First-principles data

Compound  Symmetry  Theory  Remark  Alloy formation enthalpy from the C2/m parent compounds Fe₃Al₄ and Fe₃In₄ [meV per atom]
Fe9Al8In4  P1  HSE03  doubtful: it includes the strain energy of another functional's geometry  43.50
Fe₉Al₇In₅  P1  HSE03  doubtful: it includes the strain energy of another functional's geometry  60.12